{"compound": "O vacancy near the interface of SiO2 on the polar faces of 4H-SiC", "system": "1.2 Å into the amorphous SiO2 from interface 2, the C face, (000-1), of 4H-SiC against SiO2, total charge 0, reaction: among the atoms of Si-Si + H2, a step that breaks H-H and forms Si-H and Si-H", "method": "r2SCAN + harmonic transition-state theory", "remark": "one path at one site in one model; a more direct path may be much lower; only H's modes are counted; no tunnelling; not checked against measurements", "factor by which the forward reaction is faster with hydrogen than with deuterium at 125 °C": 1.5, "factor by which the forward reaction is faster with hydrogen than with deuterium at 400 °C": 1.7, "ratio of reverse rate constants for H and D, kr(H)/kr(D), at 125 °C": 2.4, "ratio of reverse rate constants for H and D, kr(H)/kr(D), at 400 °C": 1.8}
{"compound": "bare cubic TaN(100), distorted", "system": "N atom (bonded to 2 C and Hf, and to Ta of the surface; N-C 1.47 to 1.49 Å, N-Hf 2.28 Å, N-surface Ta 2.32 Å; one of 2 alike) of intact adsorbed Hf(NEtMe)4, coverage 0.65 per nm²", "method": "r2SCAN ΔSCF on r2SCAN+rVV10 geometries", "remark": "its lab check passed, but had no case like this; the thin slab distorts; the surface is metastable, as it has a lower form; the slab is probably too thin, so it may be 0.4 eV off", "N 1s XPS shift due to initial-state effects, measured from the substrate's own peak [eV]": -0.41}
{"compound": "m-HfO2", "system": "copper interstitial defect, +1 charge state, 1 × 10²⁰ defects per cm³, excluding scattering by free carriers, isotropic average", "method": "r2SCAN + T-matrix and Boltzmann transport", "remark": "this method missed its lab check on dopants that give free carriers; the defect's scattering is probably a little low; the host's anharmonic force constants fit less well than usual", "suppression of the phonon thermal conductivity at room temperature [%]": 13, "added lattice thermal resistivity Δ(1/κL) at room temperature [m K/kW]": 12}
{"compound": "α-cristobalite SiO2(101) with 4.9 single silanols per nm²", "system": "band of the bend of OH bonded to Si (mixed with the Si-O stretch of OH bonded to Si; motion of the slab's own bonds; one mode per cell) at the reacting site before the step O-H* + GaMe3 → O-GaMe2* + CH4, 1.6 nm² cell", "method": "r2SCAN+rVV10", "share of the assigned vibration in the band [%]": 61}